Within r2SCAN+rVV10, LiGaGe$_{2}$Si$_{5}$As$_{2}$ (P1) is found to have a ρ$_{calc}$ of 3.66 g/cc, an energy relative to competing phases of 27 meV atom⁻¹ and a cohesive energy E$_{c}$ of 4.08 eV/atom.

YThSbAs (R3m) was studied in r2SCAN+rVV10, where its ρ$_{calc}$ equals 7.64 g/cc, its energy relative to competing phases equals 35 meV atom⁻¹, its cohesive energy E$_{c}$ equals 5.61 eV/atom and its DOS at the Fermi level equals 0.43 per eV per atom.

gamma′-TiNi$_{3}$ was studied in DFT (r2SCAN), where its ρ$_{calc}$ equals 8.16 g/cc, its energy relative to competing phases equals 17 meV atom⁻¹, its cohesive energy E$_{c}$ equals 5.11 eV/atom and its DOS at the Fermi level equals 0.18 per eV per atom.

Y$_{2}$ThRu$_{6}$ (R$\bar{3}$m) was studied in DFT (r2SCAN), where its ρ$_{calc}$ equals 10.43 g/cc, its energy relative to competing phases equals 32 meV atom⁻¹, its cohesive energy E$_{c}$ equals 6.07 eV/atom and its DOS at the Fermi level equals 0.85 per eV per atom.